DFT results

r²SCAN+rVV10 with HSE06 band edges predicts that the cubic CaTe(100)/tetragonal BaTiO3(100) heterointerface has a ΔEv (CaTe relative to BaTiO3) of 3.14 eV and a ΔEc (CaTe relative to BaTiO3) of 1.88 eV.